Simulation summary

At the ωB97M-V//ωB97X-D3(BJ) level, the gas-phase dissociative electron attachment e⁻ + SiMeF → SiMe + F⁻ (remark: not checked against measurements) shows a thermochemical onset at 0 K of 3.05 eV.
At the r²SCAN-D4//ωB97X-D3(BJ) level, the gas-phase dissociative electron attachment e⁻ + PtMe(cod) → PtMe⁻ + cod (cod: 1,5-cyclooctadiene) (remark: not checked against measurements) shows a thermochemical onset at 0 K of 0.96 eV.